Computed values

Te substituting for As at the Ga core of the Lomer edge dislocation in GaAs (gallium(III) arsenide) [F-43m, cubic] (Burgers vector 1/2⟨110⟩, line along ⟨110⟩, glide plane (001), core structure: 5/7 ring, one defect per 16.0 Å of line) was studied in DFT-r2SCAN (remark: the crystal between the cell's cores is strongly sheared), where its nearest-neighbor distance of Te in bulk, q = +1 equals 2.68 angstrom and its Löwdin atomic charge on Te in the bulk (q = +1) equals 0.30 e.

Tellurium on the silicon site at the undissociated screw dislocation in Si (silicon) [Fd-3m, cubic] (Burgers vector 1/2⟨110⟩, line along ⟨110⟩, core structure: glide set, reconstructed with a double period, one defect per 15.4 Å of line) was studied in DFT-r2SCAN, where its nearest-neighbor distance of Te at the dislocation core, charge state +1 equals 2.53 angstrom, its Löwdin Q(Te), core site, charge state +1 equals 0.34 e, its Hirshfeld moment on the Te atom at the dislocation core (q = +1) equals 0.06 μ_B, its separation between the most favourable binding site and the centre of the dislocation core in charge state +1 equals 0.9 angstrom and its excess Voronoi volume, in the undecorated dislocation core, of the lowest-energy site for defect charge +1 equals 4.5 %.

Te substituting for P at the P core of a 90° Shockley partial in InP (indium(III) phosphide) [F-43m, cubic] (Burgers vector 1/6⟨112⟩, line along ⟨110⟩, glide plane (111), core structure: glide set, with the double-period reconstruction, one defect per 16.7 Å of line) was studied in DFT-r2SCAN, where its nearest-neighbor distance of Te at the dislocation core, charge state +1 equals 2.88 angstrom, its Löwdin Q(Te), core site, charge state +1 equals 0.04 e, its separation between the most favourable binding site and the centre of the dislocation core in charge state +1 equals 3.4 angstrom and its excess Voronoi volume, in the undecorated dislocation core, of the lowest-energy site for defect charge +1 equals 5.4 %.